Simulation summary

AsLaSSr (No. 216) / DFT (r2SCAN) / mass density: 4.76 g cm⁻³ / signed distance to the hull of all other phases (positive above): 72 meV per atom / cohesive energy: 4.96 eV per atom
B8CrRu3 (No. 187) / DFT-PBEsol / shear modulus: 215 GPa / E: 524 GPa